Calculated properties

With DFT-PBEsol, we obtain for the band of the Si-O stretch of OH bonded to Hf and Si (mixed with the motion of the slab's own bonds; one mode per cell) at the reacting site after the step Hf-O-H* + SiH3(NiPr2) → Hf-O-SiH3* + HNiPr2 (earlier: HfCl4 binds at O-H and loses Cl as HCl, then H2O replaces the grafted group's Cl with OH, releasing HCl (three times)) on SiO2(101) (α-cristobalite, 4.9 single silanols/nm²) (simulation cell of 1.6 nm²) (remark: the product may have lower forms) a mean bond length ⟨r⟩ of the stretching bonds of 1.679 Å. With DFT-PBEsol, we obtain for the band of the Si-H stretch of SiH bonded to three Si (one mode per cell) at the reacting site after the step Si-H* + SiMe3Cl → Si-SiMe3* + HCl on H–Si(100)(2×1) with one Si–H bond per dimer atom (simulation cell of 1.2 nm²) (remark: the product may have lower forms) a mean bond length ⟨r⟩ of the stretching bonds of 1.506 Å.